Q: What does r²SCAN give for Ta at the symmetric Σ9 (221)[1-10] tilt GB in Mo (bcc) (Mo-site substitution, solute areal density 3.36 nm⁻²)?
A: The shortest Ta-Mo contact is 2.72 angstrom, the tantalum solute charge by Bader partitioning is 0.77 e and the expansion normal to the boundary relative to the clean boundary is 0.00 angstrom.